* NpGa2 (space group P6/mmm): HSE12s density of electronic states g(E) within roughly 0.4 eV on either side of the Fermi level 0.423 states/eV per atom, spin polarization near EF 11.81 %, maximum atom-resolved spin moment 3.851 μB
* CaLiGa3 (space group I-4m2): rev-vdW-DF2 density of electronic states g(E) within roughly 0.4 eV on either side of the Fermi level 0.356 states/eV per atom